First-principles data

[LAK on r2SCAN geometries] amorphous indium gallium zinc oxide with an atomic ratio of In:Ga:Zn = 2:1:3, H atom (neighbours Zn at 1.59 Å (which has 3 O), In at 2.19 Å (5 O); nearest O at 2.51 and 2.69 Å) at an O vacancy holding two H (charge 0; as two H on metals; the missing O was bonded to 1 Ga and 3 Zn; nearest metals Zn at 1.9 Å, Zn at 2.0 Å, Zn at 2.5 Å, Ga at 3.2 Å and Zn at 3.3 Å) (remark: such values missed their lab check, which had only other elements; a learned potential made the glass): ²H quadrupole coupling constant C_Q = 0.059 MHz, η (EFG) = 0.30
[LAK on r2SCAN geometries] amorphous Ga-Zn mixed oxide with a molar Ga-to-Zn ratio of 2:1, H atom (of a hydroxyl; nearest O at 1.005 and 1.60 Å; its O has Ga at 1.86 Å (which has 3 O), Zn at 2.05 Å (4 O)) at an O vacancy holding two H (charge +2; as one H on metal and a hydroxyl; the missing O was bonded to 2 Ga and 2 Zn; nearest metals Ga at 1.7 Å, Ga at 2.3 Å, Zn at 2.4 Å, Zn at 2.5 Å and Ga at 3.5 Å) (remark: such values missed their lab check, which had only other elements; a learned potential made the glass): ²H quadrupole coupling constant C_Q = 0.176 MHz, η (EFG) = 0.12
[HSE06 on r2SCAN geometries] amorphous indium gallium zinc oxide with an atomic ratio of In:Ga:Zn = 4:1:1, H atom (neighbours In at 1.85 Å (which has 5 O), In at 2.19 Å (5 O); nearest O at 2.61 and 2.73 Å) at an O vacancy holding one H (charge +1; as H on metal; the missing O was bonded to 3 In; nearest metals In at 2.1 Å, In at 2.3 Å, In at 2.5 Å, In at 3.1 Å and In at 3.2 Å) (remark: such values missed their lab check, which had only other elements; a learned potential made the glass): ²H quadrupole coupling constant C_Q = 0.039 MHz, η (EFG) = 0.46
[HSE06 on r2SCAN geometries] amorphous Ga-Zn mixed oxide with a molar Ga-to-Zn ratio of 1:1, H atom (neighbours Zn at 1.58 Å (which has 3 O), Zn at 1.89 Å (4 O); nearest O at 2.61 and 2.74 Å) at an O vacancy with one H 2.2 Å away (charge -1; as H on metal; the missing O was bonded to 1 Ga and 3 Zn; the metals nearest to the vacant site are Zn at 1.5 Å, Zn at 1.9 Å, Zn at 2.1 Å, Ga at 2.3 Å and Ga at 3.4 Å) (remark: such values missed their lab check, which had only other elements; a learned potential made the glass; the structure isn't a minimum in HSE06; metals trap two of the electrons): ²H quadrupole coupling constant C_Q = 0.063 MHz, η (EFG) = 0.34
[r2SCAN] amorphous indium gallium zinc oxide with an atomic ratio of In:Ga:Zn = 1:3:6, H atom (of a hydroxyl; nearest O at 0.993 and 1.68 Å; its O has Zn at 1.96 Å (which has 4 O), In at 2.03 Å (4 O)) at interstitial H (charge +1; as a hydroxyl; nearest metals Zn at 2.5 Å, Ga at 2.7 Å, In at 2.8 Å, Zn at 3.0 Å and Zn at 3.1 Å) (remark: such values missed their lab check, which had only other elements; a learned potential made the glass): ²H quadrupole coupling constant C_Q = 0.210 MHz, η (EFG) = 0.11
[HSE06 on r2SCAN geometries] amorphous In-Zn mixed oxide with a molar In-to-Zn ratio of 2:1, H atom (neighbours In at 1.80 Å (which has 5 O), In at 1.92 Å (5 O); nearest O at 2.56 and 2.63 Å) at interstitial H (charge -1; as H on metal; nearest metals In at 1.8 Å, In at 1.9 Å, Zn at 2.9 Å, In at 3.0 Å and In at 3.2 Å) (remark: such values missed their lab check, which had only other elements; a learned potential made the glass; usually not the lowest form at this charge): ²H quadrupole coupling constant C_Q = 0.073 MHz, η (EFG) = 0.12
[HSE06 on r2SCAN geometries] amorphous In-Ga mixed oxide with a molar In-to-Ga ratio of 1:2, H atom (of a hydroxyl; nearest O at 0.975 and 2.26 Å; its O has Ga at 1.88 Å (which has 4 O), In at 2.21 Å (5 O)) at interstitial H (charge -1; as a hydroxyl; nearest metals Ga at 2.4 Å, Ga at 2.5 Å, Ga at 2.8 Å, In at 2.9 Å and In at 3.2 Å) (remark: such values missed their lab check, which had only other elements; a learned potential made the glass; metals trap two of the electrons, and in HSE06 such forms are almost never as stable as charge +1; includes a lasting rearrangement of the glass): ²H quadrupole coupling constant C_Q = 0.268 MHz, η (EFG) = 0.07
[LAK on r2SCAN geometries] amorphous In-Ga mixed oxide with a molar In-to-Ga ratio of 3:1, H atom (neighbours In at 1.80 Å (which has 4 O), In at 2.04 Å (5 O); nearest O at 2.54 and 2.55 Å) at interstitial H (charge -1; as H on metal; nearest metals In at 1.8 Å, In at 2.0 Å, Ga at 2.9 Å, In at 3.1 Å and In at 3.3 Å) (remark: such values missed their lab check, which had only other elements; a learned potential made the glass; usually not the lowest form at this charge): ²H quadrupole coupling constant C_Q = 0.046 MHz, η (EFG) = 0.57
[HSE06 on r2SCAN geometries] amorphous In-Ga mixed oxide with a molar In-to-Ga ratio of 2:1, H atom (of a hydroxyl; nearest O at 1.022 and 1.49 Å; its O has Ga at 1.99 Å (which has 5 O), Ga at 2.01 Å (6 O), In at 2.31 Å (6 O)) at interstitial H (charge +1; as a hydroxyl; nearest metals Ga at 2.4 Å, Ga at 2.4 Å, Ga at 2.4 Å, In at 2.8 Å and In at 2.9 Å) (remark: such values missed their lab check, which had only other elements; a learned potential made the glass): ²H quadrupole coupling constant C_Q = 0.142 MHz, η (EFG) = 0.11